Calculated properties

compound & symmetry & functional & remark & formation enthalpy [eV atom⁻¹] & measured \\
\hline
monoclinic Zn$_3$NaRbO$_4$ & Cm & DFT-r2SCAN & - & -1.60 & - \\
trigonal HgS & P3m1 & DFT-PBEsol & - & -0.18 & HgS (cinnabar, P3121): formation enthalpy -13.9 kcal/mol (red form) \\
monoclinic WBaN$_3$ & C2/m & DFT-PBEsol & - & -0.76 & - \\
cubic AlCu$_7$ & Fm$\bar{3}$m & DFT-PBEsol & - & -0.10 & - \\
triclinic WV$_2$O$_8$ & P1 & DFT-r2SCAN & doubtful: it includes the strain energy of another functional's geometry & -2.37 & - \\
rhombohedral Zn$_2$Cd$_5$S$_6$Se & R3m & DFT-r2SCAN & - & -0.81 & - \\
Si2CGe & C2/m & RPA@r2SCAN & doubtful: a label or description may not fit the structure that was computed & 1.15 & - \\
Co2NiCu2 & R-3m & SevenNet-0 (machine-learned potential) & - & 0.06 & - \\